Compound; Space group; Method; Enthalpy of formation [eV/atom]
LuOAt; P2_1/m; r²SCAN+D4; -2.67
thallium tin telluride (Tl2SnTe5); I4/mcm; r²SCAN+rVV10; -0.24
In3AsSe2S; Pmn2_1; HSE06+D3; -0.53
CsNa2Ag3Sb2; R-3m; r²SCAN+rVV10; -0.35